First-principles data

Calculations on a Ca_Sr center in rhombohedral ZnRh2Sr3 (R-3c) (1 in 12) with DFT-r2SCAN yield a substitution energy E_sub of -0.07 eV.
Calculations on an Au_Cu[0] center in tetragonal ZnCu2Au (P4/mmm) (32-atom cell, from the pure elements) with DFT-PBEsol yield a formation energy E_f of 0.07 eV.
With WC, we obtain for an α-Rb2Te(010) slab (11.0 Å film) (remark: doubtful: it includes the strain energy of another functional's geometry) a γ_surf of 0.23 J/m^2.
With DFT-PBEsol, we obtain for a Cl_Br center in a sheet of Sr2SeBr2 (1 in 14) (remark: doubtful) an IP of 6.71 eV.
With DFT-r2SCAN, we obtain for hexagonal GaCuLa (P-62m) a unit-cell parameter a of 7.185 angstrom, a c-axis length of 4.188 angstrom, a crystal density of 7.241 g cm⁻³, a mean nearest-neighbour (NN) spacing of 2.815 angstrom and a min. internuclear distance of 2.659 angstrom.
Calculations on hexagonal GaPt2Ti (P6_3/mmc) with PET-OMat-S (machine-learned potential) (remark: without LO-TO splitting) yield a highest phonon wavenumber at q = 0 (without LO–TO splitting) of 231 cm⁻¹.
With sX-LDA, we obtain for a rhombohedral Zn4KP3(11-20) slab (R-3m) (10.0 Å film) an IP of 4.67 eV.
Calculations on Na2Cd2AsP (P-4m2) with LC-ωPBE (remark: doubtful: it includes the strain energy of another functional's geometry) yield a formation energy referenced to the F-43m phases of NaCdAs and NaCdP of 3.172 meV atom⁻¹.
With rVV10, we obtain for a tetragonal AlPt2MgBa(100) slab (I-4m2) (4.3 Å film) (remark: doubtful) a mean density of states in a window of roughly ±0.2 eV centred on E_F of 0.572 states/eV per atom.
With DFT-HSE06, we obtain for a Pb_Sn[0] center in triclinic SnPb3S4 (P-1) (32-atom cell) a theoretical maximum gap around the Fermi energy of 0.568 eV and a theoretical gap between the highest occupied and lowest unoccupied levels of 0.568 eV.
With DFT-PBEsol, we obtain for tetragonal MnCs3I5 (I4/mcm) a theoretical maximum gap around the Fermi energy of 2.137 eV and a theoretical gap between the highest occupied and lowest unoccupied levels of 2.137 eV.
With DFT-PBEsol, we obtain for a hexagonal CrV2B6(10-10) slab (P6/mmm) (4.4 Å film) an E_vac − E_F of 5.53 eV.
Calculations on an orthorhombic RbPS3(110) slab (Immm) (21.4 Å film) with DFT-PBEsol yield a γ_surf of 0.07 J/m^2.
With DFT-HSE06, we obtain for tetragonal Pt5Mg2As2 (P4/mmm) a mean density of states in a window of roughly ±0.4 eV centred on E_F of 0.230 states/eV per atom.
Calculations on a monoclinic Ni8Co3(100) slab (C2/m) (11.3 Å film) with DFT-PBEsol yield a mean density of states in a window of roughly ±0.2 eV centred on E_F of 1.309 states/eV per atom, a spin polarisation in the vicinity of the Fermi level of -71.50 % and a largest on-site spin moment of 1.878 μB.
With DFT-HSE06, we obtain for a neutral Ir vacancy in SrIrIn2Ga2 (Pmma) (24-atom cell, from the pure elements) (remark: doubtful: it includes the strain energy of another functional's geometry) a formation energy E_f of 2.37 eV.